Formula, Case, Functional, Remark, Result
decomposition of surface-bound SiF2I2 to SiF2I* and I* on Ru/Si-terminated CsCl-type RuSi (110), -, r²SCAN+rVV10//rev-vdW-DF2, "the same calculation in rev-vdW-DF2 missed its lab check; an adsorbed state has a lower form, perhaps behind a barrier; it probably has a faster way to split", forward activation barrier from the adsorbed reactant 0.45 eV
loss of one ligand from Ir(acac)2* to give Ir(acac)* + acac* on Ir(111), acac: acetylacetonate, rev-vdW-DF2, "this method missed its lab check; the barrier may be too low, as DFT didn't follow the whole path; DFT didn't follow the whole path; the saddle is mainly another motion than the bond's breaking", forward activation barrier from the adsorbed reactant 0.94 eV
the reaction CH2CH* → C2H2* + H* on Ru(10-11), -, optB88-vdW//rev-vdW-DF2, the same calculation in rev-vdW-DF2 missed its lab check, forward activation barrier from the adsorbed reactant 0.11 eV
cleavage of C2H2* into 2 CH* on Si-terminated WSi2(112) in its tetragonal phase, -, rev-vdW-DF2, this method missed its lab check; the surface itself rearranges, forward activation barrier from the adsorbed reactant 0.96 eV; transition-state energy relative to the gas-phase reactant -1.31 eV
reaction cyclo[CH(SiI3)CHCHCHCH]* → cyclo[CH(SiI2)CHCHCHCH]* + I* on Si-terminated CoSi2(111), -, r²SCAN+rVV10//rev-vdW-DF2, the same calculation in rev-vdW-DF2 missed its lab check, forward activation barrier from the adsorbed reactant 0.88 eV; transition-state energy relative to the gas-phase reactant -0.43 eV
the reaction CH2CCH* → CH2CC* + H* on N-terminated ε-TaN(10-11), -, RPBE//rev-vdW-DF2, -, forward activation barrier from the adsorbed reactant 1.04 eV
the reaction Ti(N(CH3)2)2(NH)Cl2* → Ti(N(CH3)2)2(HCl)NCl* on N/Ti-terminated TiN(100), -, RPBE//rev-vdW-DF2, -, forward activation barrier from the adsorbed reactant 1.72 eV
the reaction IrF5* → IrF4* + F* on Al/Ir-terminated IrAl(110), -, rev-vdW-DF2, this method missed its lab check, forward activation barrier from the adsorbed reactant 0.31 eV
surface reaction RhH(PF3)4* → Rh(PF3)4* + H* on the Si-terminated MnP-type RhSi(011) surface (axes b < a < c), -, optB88-vdW//rev-vdW-DF2, the same calculation in rev-vdW-DF2 missed its lab check, forward activation barrier from the adsorbed reactant 0.33 eV; transition-state energy relative to the gas-phase reactant -0.53 eV
the reaction MoO2(acac)2* → MoO2(CH3C(O)CC(CH3)O)(acac)* + H* on Mo(110) precovered with 11.4 Si per nm², "1.75 nm² cell, acac: acetylacetonate", optB88-vdW//rev-vdW-DF2, "the same calculation in rev-vdW-DF2 missed its lab check on clean surfaces' barriers; the barrier may be too high, as the path starts above the reactants' lowest state", forward activation barrier from the adsorbed reactant 1.92 eV; transition-state energy relative to the gas-phase reactant -1.43 eV
the reaction SiH2* → SiH* + H* on Si-terminated HfSi(210) (axes b < c < a), -, RPBE//rev-vdW-DF2, -, forward activation barrier from the adsorbed reactant 0.58 eV
reaction Rh(C2H4)(acac)* → Rh(acac)* + C2H4* on Rh(111), acac: acetylacetonate, r²SCAN+rVV10//rev-vdW-DF2, the same calculation in rev-vdW-DF2 missed its lab check; the saddle has no imaginary mode on a rigid slab; the slab's lower magnetic state isn't used; the top lies below the separated reactants or products, forward activation barrier from the adsorbed reactant 0.30 eV